| crystal | case | method | remark | result |
|---|---|---|---|---|
| OH-covered amorphous SiO2 (4.1 nm⁻²) | etch step (*O)2Si(OH)2 + HF(g) + NH3(g) → (*O)2SiF(OH) + H2O(g) + NH3(g) (HF replacing OH, with NH3 as the proton's relay), site with one Si atom initially bonded to four O atoms (1.60, 1.63, 1.64, 1.64 Å), 1.45 nm² surface cell | r²SCAN+rVV10 | one patch of a glass that a learned potential made; one site of one small amorphous model; the surface is metastable, as it has a lower form | length of the Si–F bond formed in the reaction, in the product geometry 1.58 angstrom |
| β-Si3N4(0001) with a mixed termination of 6.0 OH nm⁻² and 6.0 NH nm⁻² | etch step (*N)2(*NH)SiF + HF(g) + NH3(g) → (*N)(*NH)SiF2 + *NH + NH3(g) (HF breaking the Si-N back bond (to *N), with NH3 as the proton's relay), in-plane cell area of 1.50 nm² | r²SCAN+rVV10 | the surface is metastable, as it has a lower form | r(Si–F) (newly formed bond, product) 1.60 angstrom; r(N–H) (newly formed bond, product) 1.02 angstrom |
| Si(100)-(2×1), with one F on each dimer atom | etch step (*Si)2(*SiF)Si• + CH3F(g) → (*Si)2(*SiF)SiF + CH3(g) (the dangling bond taking F from CH3F), 1.18 nm² cell | r²SCAN+rVV10 | - | length of the Si–F bond formed in the reaction, in the product geometry 1.60 angstrom |